Simulation summary

| Compound | System | Method | Remark | Sc(film)–Ru(electrode) contacts per unit interface area [per nm²] | Shortest contact distance between film Sc and electrode Ru atoms [angstrom] | Mean interfacial bond length between film Sc and electrode Ru [angstrom] |
|---|---|---|---|---|---|---|
| wurtzite-structured Al0.67Sc0.33N(0001) thin film with ruthenium (0001) top and bottom electrodes shorted together | 6 cation planes thick, ordered alloy with zigzag chains of the rarer cation, hcp Ru strained to fit the film, abrupt single-domain model, at the interface that the polarization points away from | r2SCAN+rVV10 | not checked against measurements | 13.3 | 2.69 | 3.13 |